Computed values

## N vacancy in a stack of amorphous SiO2 sandwiched between TiN(001) electrodes, with an excess of 1.7 O per nm², 4.2 angstrom beneath interface no. 1 within the electrode, bonding partners 6 Ti, 8.6×10¹³ per square centimetre
r2SCAN meta-GGA results
remark: one site in one model
shortest Ti···Ti distance across the vacancy site: 3.03 Å

## vacancy on an N site in a stack of m-ZrO2(010) with TiN(001) electrodes on both sides, 4.2 angstrom beneath interface no. 1 within the electrode, bonding partners 6 Ti, 9.2×10¹³ per square centimetre
r2SCAN meta-GGA results
remark: one site in one model
shortest Ti···Ti distance across the vacancy site: 3.03 Å